{"compound": "MnIrO₄", "space_group": "Cmmm, No. 65", "method": "r²SCAN+U", "local magnetic moment on Mn [μ_B]": 3.08, "local magnetic moment on Ir [μ_B]": -0.56}